Calculated properties

| crystal | space group | case | method | lattice thermal conductivity along c at 300 K by the Boltzmann equation in r2SCAN+U [W/(m K)] |
|---|---|---|---|---|
| AlWO4 | C2/m | temperature: 300 | r2SCAN+U | 27.50 |